First-principles data

crystal, system, functional, remark, result
amorphous InGaZnO4 with a low mass density of 5.24 g cm⁻³, "Zn atom (neighbours O at 1.95, 1.99 and 2.03 Å; H at 1.65 Å; nearest metal Ga at 2.74 Å; 1.65 Å from the defect) at an O vacancy holding one H (charge -1; as H on metal; the missing O was bonded to 2 Ga and 1 Zn; nearest metals Ga at 1.4 Å, Ga at 1.4 Å, Zn at 1.9 Å, Ga at 3.8 Å and In at 3.8 Å)", HSE06 on r²SCAN geometries, "such values missed their lab check; a learned potential made the glass; metals trap two of the electrons, and in HSE06 such forms are almost never as stable as charge +1", C_Q (e²qQ/h) of ⁶⁷Zn 16.6 MHz; electric-field-gradient (EFG) asymmetry η 0.83
amorphous In-Ga-Zn oxide (In:Ga:Zn = 1:1:4), "Zn atom (with a share of the trapped electrons; neighbours O at 1.97, 2.09 and 2.11 Å; nearest metal Zn at 2.42 Å; 1.53 Å from the defect) at an O vacancy holding one H (charge -1; as H on metal; the missing O was bonded to 4 Zn; nearest metals Zn at 1.5 Å, Zn at 1.7 Å, In at 2.1 Å, Zn at 2.7 Å and Zn at 3.3 Å)", HSE06 on r²SCAN geometries, "such values missed their lab check; a learned potential made the glass; it may ionize in a larger cell; metals trap two of the electrons, and in HSE06 such forms are almost never as stable as charge +1", C_Q (e²qQ/h) of ⁶⁷Zn 14.1 MHz; electric-field-gradient (EFG) asymmetry η 0.65
amorphous In-Ga-Zn-O (In:Ga:Zn = 5:1:6), "Zn atom (bonded to 4 O; 2.94 Å from the defect) at interstitial H (charge -1; as a hydroxyl; nearest metals Zn at 2.4 Å, Zn at 2.5 Å, In at 2.5 Å, Zn at 2.5 Å and In at 2.9 Å)", LAK on r²SCAN geometries, "such values missed their lab check; a learned potential made the glass; metals trap two of the electrons, and in HSE06 such forms are almost never as stable as charge +1; includes a lasting rearrangement of the glass", C_Q (e²qQ/h) of ⁶⁷Zn 23.7 MHz
amorphous gallium zinc oxide with an atomic Ga:Zn ratio of 1:5, "Zn atom (bonded to 4 O; 3.03 Å from the defect) (the lower in coupling of 2 such) at an O vacancy holding two H (charge 0; as two H on metals; the missing O was bonded to 2 Ga and 1 Zn; nearest metals Ga at 1.7 Å, Zn at 1.9 Å, Ga at 2.9 Å, Zn at 3.4 Å and Zn at 3.6 Å)", DFT (r2SCAN), such values missed their lab check; a learned potential made the glass; includes a lasting rearrangement of the glass, C_Q (e²qQ/h) of ⁶⁷Zn -21.4 MHz; electric-field-gradient (EFG) asymmetry η 0.72
amorphous In-Zn oxide (In:Zn = 1:3), "Zn atom (bonded to 5 O at 1.97 to 2.19 Å), defect-free, quenched sample 4", LAK on r²SCAN geometries, such values missed their lab check; a learned potential made the glass, C_Q (e²qQ/h) of ⁶⁷Zn 21.3 MHz
amorphous indium zinc oxide with an atomic In:Zn ratio of 1:5, "Zn atom (bonded to 4 O; 2.62 Å from the defect) at interstitial H (charge -1; as a hydroxyl; nearest metals Zn at 2.4 Å, Zn at 2.5 Å, Zn at 2.5 Å, Zn at 2.6 Å and Zn at 2.7 Å)", DFT (r2SCAN), "such values missed their lab check; a learned potential made the glass; metals trap two of the electrons, and in HSE06 such forms are almost never as stable as charge +1; includes a lasting rearrangement of the glass; the sign means little, as η is near 1", C_Q (e²qQ/h) of ⁶⁷Zn -12.6 MHz; electric-field-gradient (EFG) asymmetry η 0.94
amorphous indium zinc oxide with an atomic In:Zn ratio of 1:1, "Zn atom (bonded to 4 O; 2.52 Å from the defect) at interstitial H (charge -1; as a hydroxyl; nearest metals Zn at 2.5 Å, In at 2.6 Å, In at 2.7 Å, Zn at 2.8 Å and In at 2.8 Å)", HSE06 on r²SCAN geometries, "such values missed their lab check; a learned potential made the glass; it may ionize in a larger cell; metals trap two of the electrons, and in HSE06 such forms are almost never as stable as charge +1; includes a lasting rearrangement of the glass", C_Q (e²qQ/h) of ⁶⁷Zn -23.0 MHz
amorphous In-Ga-Zn-O (In:Ga:Zn = 1:1:2), "Zn atom (bonded to 3 O; to 4 O without the defect; 2.52 Å from the defect) at an O vacancy (charge +2; the missing O was bonded to 1 Ga and 2 Zn; nearest metals Zn at 2.4 Å, Zn at 2.5 Å, Ga at 3.0 Å, Zn at 3.6 Å and Zn at 3.6 Å)", DFT (r2SCAN), such values missed their lab check; a learned potential made the glass, C_Q (e²qQ/h) of ⁶⁷Zn 47.8 MHz; electric-field-gradient (EFG) asymmetry η 0.63
amorphous indium zinc oxide with an atomic In:Zn ratio of 2:1, "Zn atom (bonded to 5 O at 1.92 to 2.11 Å), defect-free, melt-quenched sample 1", HSE06 on r²SCAN geometries, such values missed their lab check; a learned potential made the glass, C_Q (e²qQ/h) of ⁶⁷Zn -6.1 MHz
amorphous In-Ga-Zn-O (In:Ga:Zn = 1:3:6), "Zn atom (bonded to 4 O; 1.97 Å from the defect) at an O vacancy (charge +2; the missing O was bonded to 2 Ga and 1 Zn; nearest metals Ga at 1.8 Å, Zn at 2.0 Å, Ga at 2.7 Å, Zn at 3.0 Å and Zn at 3.5 Å)", HSE06 on r²SCAN geometries, such values missed their lab check; a learned potential made the glass; includes a lasting rearrangement of the glass, C_Q (e²qQ/h) of ⁶⁷Zn 37.5 MHz
amorphous In-Ga-Zn oxide (In:Ga:Zn = 4:1:1), "Zn atom (bonded to 4 O; 3.76 Å from the defect) at interstitial H (charge -1; as H on metal; nearest metals In at 1.8 Å, Zn at 2.1 Å, In at 2.6 Å, Zn at 2.8 Å and In at 3.0 Å)", HSE06 on r²SCAN geometries, such values missed their lab check; a learned potential made the glass; usually not the lowest form at this charge, C_Q (e²qQ/h) of ⁶⁷Zn -19.5 MHz
amorphous gallium zinc oxide with an atomic Ga:Zn ratio of 1:2, "Zn atom (with a share of the trapped electrons; neighbours O at 1.94, 2.03 and 2.07 Å; nearest metal Zn at 2.59 Å; 4.35 Å from the defect) at interstitial H (charge -1; as a hydroxyl; nearest metals Zn at 2.3 Å, Zn at 2.4 Å, Ga at 2.6 Å, Ga at 2.6 Å and Ga at 2.9 Å)", LAK on r²SCAN geometries, "such values missed their lab check; a learned potential made the glass; metals trap two of the electrons, and in HSE06 such forms are almost never as stable as charge +1", C_Q (e²qQ/h) of ⁶⁷Zn 22.6 MHz; electric-field-gradient (EFG) asymmetry η 0.44